compound  space group  system  method  result
NiPt2Cu2Ga  P2/m  -  BEEF-vdW  volume 13.6 Å³ per atom
Rb2AuAs  Cmcm, #63  -  AM05  lowest optical phonon at the zone centre (negative if imaginary) 38.07 cm⁻¹
ScRuCo2C  P4/mmm, #123  biaxially strained by -1% in the (001) plane  HSE  density of states within about 0.2 eV of the Fermi level 0.279 states/eV per atom; spin polarisation near the Fermi level 31.71 %; largest spin moment on one atom 1.652 μB
Cd3Zn2SeTe4  I-4m2, #119  -  Stillinger-Weber (force field)  volume 30.4 Å³ per atom